DFT results

[PET-OMat-S (machine-learned potential)] Sb2Al3PAs4 (Imm2): ΔH_f = -0.05 eV atom⁻¹